DFT results

Ta3Ge2Si4 (001) surface [C222], 13.2 Å film; PBEsol; work function 4.3 eV